Computed values

With r2SCAN meta-GGA, we obtain for In2SnC [P63/mmc] a bulk modulus B$_0$ of 76 GPa.
With DFT (PBEsol), we obtain for Ru$_5$Ni$_2$Sn$_4$ [P3m1] a formation energy per atom of 0.05 eV/atom.
Calculations on RuNiCu [Imm2] with WC yield a near-Fermi-level density of states (DOS, window half-width ≈ 0.2 eV) of 1.525 states/eV per atom and an average band velocity magnitude at E$_F$ of 2.048 10⁵ m/s.
Calculations on VHg$_5$Ag$_2$ [I4/mmm] with DFT (PBEsol) yield a softest optical mode frequency at q = 0 (negative if unstable) of 43.21 cm⁻¹.